a-SiO2 with a surface OH coverage of 4.1 per nm², reaction O-H* + MoCp2H2 → O-MoH(C5H5)2* + H2 (MoCp2H2 = bis(cyclopentadienyl)dihydridomolybdenum) at a full inhibitor layer of (dimethylamino)trimethylsilane (bound by SiMe3(NMe2) + H* → SiC3H9* + C2H7N; 2.8 per nm²), in-plane cell area 1.45 nm²
functional: r2SCAN+rVV10
remark: not checked against measurements; from a constrained structure, not a true saddle; one patch of a glass that a learned potential made; the slab has a lower form
E_TS relative to the separated reactants: 3.04 eV
energy barrier with respect to the adsorbed state: 3.63 eV
shift of the transition-state energy by the inhibitor, inhibited less uninhibited surface, each at its best site: 2.83 eV

bare (110) face of tungsten, reaction Mo(CO)6 → Mo(CO)5* + CO* at a full inhibitor layer of N,N-dimethylaniline (bound by PhNMe2 → C8H10N* + ½ H2; 2.0 per nm²), less one molecule per cell,, in-plane cell area 1.48 nm²
functional: r2SCAN+rVV10
remark: not checked against measurements; from a constrained structure, not a true saddle; other bonds change too
E_TS relative to the separated reactants: -5.39 eV
shift of the transition-state energy by the inhibitor, inhibited less uninhibited surface, each at its best site: 0.21 eV

bare (0001) face of ruthenium, reaction Hf(NMe2)4 → C8H23HfN4* + H* (by C-H scission; Hf(NMe2)4 = tetrakis(dimethylamido)hafnium) at a full inhibitor layer of 3-hexyne (bound by hexyne → C6H9* + ½ H2; 3.2 per nm²), in-plane cell area 1.57 nm²
functional: r2SCAN+rVV10
remark: not checked against measurements
E_TS relative to the separated reactants: 1.03 eV
energy barrier with respect to the adsorbed state: 1.91 eV
shift of the transition-state energy by the inhibitor, inhibited less uninhibited surface, each at its best site: 4.60 eV

amorphous Si3N4 film surface with NH2 and NH site densities of 4.3 and 4.3 nm⁻², respectively, reaction N-H* + WF6 → N-WF5* + HF at a full inhibitor layer of acetylacetone (enol) (bound by Hacac + NH2* → C5H7O2* + NH3; 3.4 per nm²), less one molecule per cell,, in-plane cell area 1.16 nm²
functional: rev-vdW-DF2//r2SCAN+rVV10
remark: not checked against measurements; from a constrained structure, not a true saddle; its edge-sharing tetrahedra may be unusually reactive; one patch of a glass that a learned potential made; the slab has a lower form
E_TS relative to the separated reactants: 1.24 eV
energy barrier with respect to the adsorbed state: 1.61 eV
shift of the transition-state energy by the inhibitor, inhibited less uninhibited surface, each at its best site: 1.56 eV

a-Al2O3 with a surface OH coverage of 7.2 per nm², reaction MoO2Br2 → MoO2Br* + Br*, in-plane cell area 1.11 nm²
functional: optB88-vdW//r2SCAN+rVV10
remark: r2SCAN+rVV10 missed its lab check on barriers; one patch of a glass that a learned potential made; other bonds change too; the slab has a lower form
E_TS relative to the separated reactants: -0.35 eV

a-HfO2 with a surface OH coverage of 6.7 per nm², reaction O-H* + HfCp2Cl2 → O-Hf(C5H5)Cl2* + CpH (HfCp2Cl2 = dichlorobis(cyclopentadienyl)hafnium) at a full inhibitor layer of acetylacetone (enol) (bound by Hacac + OH* → C5H7O2* + H2O; 3.3 per nm²), in-plane cell area 1.19 nm²
functional: r2SCAN+rVV10
remark: not checked against measurements; from a constrained structure, not a true saddle; one patch of a glass that a learned potential made
E_TS relative to the separated reactants: 3.25 eV
energy barrier with respect to the adsorbed state: 3.93 eV
shift of the transition-state energy by the inhibitor, inhibited less uninhibited surface, each at its best site: 3.96 eV

bare (110) face of molybdenum, reaction MoOCl4 → MoOCl3* + Cl* at a full inhibitor layer of acetylacetone (enol) (bound by Hacac → C5H7O2* + ½ H2; 3.3 per nm²), in-plane cell area 1.54 nm²
functional: optB88-vdW//r2SCAN+rVV10
remark: not checked against measurements; an unconfirmed saddle
E_TS relative to the separated reactants: -0.88 eV